the gas-phase dissociative electron attachment e⁻ + Sn(MeCp)2 → Sn(MeCp) + MeCp⁻ by PBE0-D3(BJ)//ωB97X-D3(BJ) (remark: not checked against measurements) → thermochemical threshold Eth(0 K) 1.08 eV
water attack on cluster-modeled SiO2 (Si(OH)F2-OSiH3) with Si-O bond rupture in aqueous solution, 1 extra explicit H2O, pure water with no added etchant, stepwise via adduct by LC-ωPBE-D3(BJ)/SMD//B3LYP-D4 (remark: this method missed its lab check; in ωB97M-V/SMD it lies below a neighboring minimum, so is no barrier from that side) → G(TS3, H transfer) − G(isolated reactants) at 25 °C 53.3 kJ/mol, Gibbs free energy change at 25 °C on going from the separated reactants to transition state 4 (breaking of the Si-O bond) 42.7 kJ/mol